Crystal & Space group & Case & Functional & Remark & Result \\
\hline
amorphous In-Zn oxide (In:Zn = 1:2) & - & Zn atom (neighbours O at 1.93, 1.95 and 1.98 Å; H at 1.65 Å; nearest metal Zn at 2.77 Å; 1.65 Å from the defect) at interstitial H (charge -1; as H on metal; nearest metals Zn at 1.7 Å, In at 2.0 Å, Zn at 2.7 Å, In at 2.8 Å and Zn at 2.9 Å) & LAK on r²SCAN geometries & such values missed their lab check; a learned potential made the glass; usually not the lowest form at this charge; includes a lasting rearrangement of the glass & ⁶⁷Zn quadrupolar coupling constant C_Q 13.7 MHz; EFG tensor asymmetry 0.12 \\
unsaturated bond on a Ge atom bonded to three other Ge atoms, close to the interface of Al2O3 on Ge(001) & - & 0.6 Å into the Ge from interface 2, the lower (001) face of Ge against Al2O3, total charge -1, reaction: Ge-H + H in a bond of the channel → bare Ge + H2 & HSE06 & one path at one site in one model; the bonds that change differ from those named; the products have a lower arrangement; not checked against measurements & energy of the final state relative to the neutral dangling bond alone, H2 in the gas and an electron at the conduction edge of Ge -0.05 eV \\
CuAu-I ordered In0.5Ga0.5As & P-4m2 & Si–vacancy complex (Si_{Ga}–v_{In}), In and Ga layered alternately on (001) planes (idealized ordering of a mostly random alloy), defect charge 0, C1 symmetry & r2SCAN & - & mean bond length d_Si–As from the defect Si to its 4 nearest As atoms (64-atom host supercell, 1×1×1 k-mesh) 2.421 Å; total spin moment m_spin 2 Bohr magnetons \\
reaction ZrCpCl3* + Si* → ZrCpCl2* + SiCl* on Si-terminated ZrSi2(021) (axes c < a < b) & - & - & r²SCAN+rVV10//rev-vdW-DF2 & the same calculation in rev-vdW-DF2 missed its lab check & barrier height from the separately adsorbed reactants 0.60 eV \\
antipolar Pbca polymorph of ZrO2 containing 3.12% aluminum in its cation sublattice and 1.56% chlorine in its anion sublattice & - & zero pressure, one Zr31AlO63Cl SQS & r²SCAN+rVV10 & - & CN_eff(Cl) 2.6; average bond length of Cl 2.463 Å \\
amorphous In-Ga oxide (In:Ga = 1:2) & - & Ga atom (bonded to 4 O at 1.81 to 1.84 Å), defect-free, quenched sample 8 & r²SCAN with semicore states & such values missed their lab check; a learned potential made the glass & nuclear quadrupole coupling constant C_Q of ⁷¹Ga -11.4 MHz \\
zinc blende BN & - & Mg–vacancy complex (Mg_{B}–v_{B}), charge -1, spin 1/2, about C1 symmetry, nucleus: B with 4 N at 1.53 to 1.58 Å, 1.53 Å from the atom with the most spin & HSE06 & the ground state is unsure; in a test radical the isotropic part was over 25% off the all-electron value & boron-11 hyperfine tensor eigenvalue closest to zero -11.1 MHz; ¹¹B principal hyperfine component A2 (intermediate in magnitude) -19.7 MHz; ¹¹B hyperfine tensor eigenvalue of largest magnitude -20.5 MHz; core-polarization correction to the ¹¹B Fermi-contact hyperfine coupling 1.44 MHz \\
Au_3 cluster on monolayer MoTe2 & - & putative global minimum, unreacted with the surface & r²SCAN+rVV10 & this method missed its lab check & energy released per atom when isolated adatoms aggregate into the cluster (positive if exothermic) 0.79 eV; ΔE for detaching one adatom to infinite separation on the surface 1.05 eV; formation energy per atom relative to the bulk metal 1.64 eV; average binding energy per atom of the supported cluster, free-atom reference (positive = bound) 2.18 eV \\
ordered Hf0.5Zr0.5O2 & Pc & Sr–Y complex (Sr_{Hf}–Y_{Hf}), polar orthorhombic phase, Hf and Zr in alternate (001) planes, charge 0, spin 1/2, about C1 symmetry, nucleus: Zr with 7 O at 2.06 to 2.23 Å, 2.13 Å from the atom with the most spin & PBEsol on HSE06 geometries & a lower, rearranged state exists; the isotropic part is numerically unsure by about 3 MHz; the isotropic part lacks core polarization & isotropic ⁹¹Zr HFCC 9.81 MHz \\
diffusion of the pair of substitutional Mg and a vacancy on Si sites along the (112)[1-10] symmetric tilt grain boundary in C11b MoSi2 & - & - & PBEsol & not checked against measurements & defect segregation energy with respect to bulk MoSi2 (negative = bound) -2.44 eV \\
gas-phase ligand exchange Ru(CH3)Cp(CO)2 + GeH4 → RuHCp(CO)2 + GeH3CH3 & - & - & PBE0-D3(BJ)//ωB97X-D3(BJ) & not checked against measurements; part of the path wasn't followed, so the barrier may be higher; a far lower saddle may exist & enthalpy of the singlet transition state for step 1 of 2 relative to the separated reactants at 298 K 177.0 kJ mol⁻¹ \\
HfB2 & P6/mmm & one excess W atom, on a B site, having kicked out the B atom & r2SCAN & - & local magnetic moment on W 0 Bohr magnetons; relaxation volume ΔV_rel 31.8 Å³; nearest W–B separation 1.98 Å; nearest W–Hf separation 2.50 Å \\
product complex of the gas-phase ligand exchange WO2Cl2 + Al(N(CH3)2)3 → WO2(N(CH3)2)Cl + Al(N(CH3)2)2Cl & - & multiplicity = 1 & r²SCAN-D4//ωB97X-D3(BJ) & not checked against measurements & ΔH(298 K) relative to separated reactants -250.0 kJ mol⁻¹ \\
hydroxylated (0001) surface of wurtzite ZnO with 5.6 bridging OH groups per nm² & - & F atom (bonded to Mo, and to Zn of the surface) of intact adsorbed MoF6, surface coverage 0.92 nm⁻² & PBEsol ΔSCF on r²SCAN+rVV10 geometries & not checked against measurements; the slab has an unscreened polarization field; partly dissociated, with a bond stretched by over 18%; a bond of the surface opens & chemical shift ΔEb of the fluorine 1s binding energy relative to fluorine bonded to molybdenum in MoF6 vapour -5.89 eV \\
single Ta atom on suspended single-layer 1H-NbS2 with one V_S in the top face & - & - & r²SCAN+rVV10 on rev-vdW-DF2 geometries & this method missed its lab check; at its deepest site the atom has taken the place of one Nb, which it pushed off; noisy, as this method makes the sheet falsely magnetic & Eb at the lowest-energy site, relative to the free atom (positive = bound) 7.32 eV; ΔE_min (ref. adatom on pristine sheet) 0.10 eV \\
H at an interstitial site in amorphous In-Ga-Mg oxide (In:Ga:Mg = 1:1:1 at. ratio) & - & S3 (154-atom structural model) & r²SCAN + transition-state theory & a learned potential made the glass; the activation energy is too high, to judge by measurements on In-Ga-Zn oxides & log10(D [cm²/s]) (q = +1, T = 100 °C) -21.9; log10(D [cm²/s]) (q = +1, T = 200 °C) -17.5; log10(D [cm²/s]) (q = +1, T = 300 °C) -14.6; log10(D [cm²/s]) (q = +1, T = 400 °C) -12.6 \\